First-principles data

Crystal; Case; Method; Remark; Energy of the heaped or upright form less the flat-lying form [eV]
Rh_6 on clean monoclinic HfO2(-111); unreacted with the surface; DFT-PBEsol; the same calculation in r2SCAN+rVV10 missed its lab check; -1.50
Rh5 cluster adsorbed on clean alpha-Al2O3(0001); unreacted with the surface; r2SCAN+rVV10; "this method missed its lab check; the flat form isn't level"; 0.37
a 3-atom Ru cluster on TiN(111), with a full layer of O in the places of the next N; unreacted with the surface; r2SCAN+rVV10; "this method missed its lab check; its magnetic state differs between methods; an idealized termination"; 0.15
Ti_5 cluster on monolayer WSe2; unreacted with the surface; r2SCAN+rVV10; "this method missed its lab check; rests on an intact structure that is metastable against reacting with the surface"; -0.89
adsorbed silver cluster of 4 atoms on the clean Ta-terminated θ-TaN(0001) surface; unreacted with the surface; r2SCAN+rVV10; "this method missed its lab check; the slab's magnetism may be an artefact"; 1.21
Mo_5 cluster on monolayer MoSe2; unreacted with the surface; rev-vdW-DF2; "the same calculation in r2SCAN+rVV10 missed its lab check; the flat form isn't level"; -1.53
4-atom indium cluster on the (111) surface of aluminum; unreacted with the surface; r2SCAN+rVV10; "this method missed its lab check; a larger cell may hold a lower, longer shape"; 0.52
2-atom ruthenium nucleus on the clean NiAl(110) surface; unreacted with the surface; RPBE; the same calculation in r2SCAN+rVV10 missed its lab check; 2.26
6-atom rhodium nucleus on the clean TiC(100) surface; unreacted with the surface; r2SCAN+rVV10; "this method missed its lab check; a larger cell may hold a lower, longer shape; the program warned about an electronic state"; 0.94
adsorbed Ir cluster of size n = 3 on an isolated MoS2 monolayer with a 1/16 fraction of S vacancies in its top S plane; unreacted with the surface; DFT-PBEsol; the same calculation in r2SCAN+rVV10 missed its lab check; 1.47
adsorbed platinum cluster of 4 atoms on graphene; unreacted with the surface; rev-vdW-DF2; "the same calculation in r2SCAN+rVV10 missed its lab check; the flat form may be barely stable, or a saddle"; -1.51
a 4-atom Cu cluster on bare AlN(10-10); unreacted with the surface; DFT-PBEsol; "the same calculation in r2SCAN+rVV10 missed its lab check; the flat form isn't level"; 0.50